DFT results

Compound  Symmetry  Case  Functional  Remark  Result
yttrium silicide YSi  Cmcm  interstitial C atom next to a vacant Y site, in a hole beside the vacant site  r²SCAN  not checked against measurements; probably only metastable against splitting into two defects  formation energy relative to the most stable C site in the extreme Y-rich limit, where a native defect has zero formation energy 5.46 eV; formation energy relative to the most stable C site in the extreme Si-rich limit, where a native defect has zero formation energy 1.10 eV; relative formation energy of C (most stable site = 0) at chemical potentials midway between the two limits 2.85 eV
Al3Ta intermetallic  I4/mmm  interstitial C atom next to a vacant Al site, V_Al on the 2b site, D0₂₂ type  GGA-PBEsol  not checked against measurements  formation energy relative to the most stable C site in the extreme Al-rich limit, where a native defect has zero formation energy 1.00 eV; formation energy relative to the most stable C site in the extreme Ta-rich limit, where a native defect has zero formation energy 0.24 eV; relative formation energy of C (most stable site = 0) at chemical potentials midway between the two limits 0.62 eV